First-principles data

## BaHfV2O8 (space group P-3m1)
PBEsol results
computed minimum vertical band gap: 3.127 eV

## LaMoN3 (space group Ama2), on the lattice of YMoN3
r²SCAN results
computed minimum vertical band gap: 1.578 eV